Computed values

ZnLa3O (No. 221) / r2SCAN / theoretical band gap 0.00 eV
Sc3GeO (Pm-3m) / HISS / theoretical band gap 0.00 eV
SrLaCo (No. 63) / HSE06 / theoretical band gap 0.00 eV
NiRhPt4Al6 (No. 139) / PBEsol / theoretical band gap 0.00 eV
ZrPdGe (F-43m), on the lattice of TiPdGe / AM05 / theoretical band gap 0.80 eV
CaLa2Hg3 (No. 123) / AM05 / theoretical band gap 0.00 eV
Ba2NF (No. 166) / evGW0@r2SCAN / theoretical band gap 2.03 eV
Mg2TaO3 (No. 12) / LAK / theoretical band gap 0.00 eV
InGaPSb (R3m), +3.6% uniaxial strain along [0001], other dimensions held / HSE06 / theoretical band gap 0.00 eV
Sr3CdC4N8 (No. 166) / DD-r2SCANH / theoretical band gap 5.32 eV
WMo2O8 (No. 164), (0001) in-plane biaxial strain of +3% / rVV10 / theoretical band gap 0.00 eV
Ca2AlTaO6 (Fm-3m) / HSE06 / theoretical band gap 5.17 eV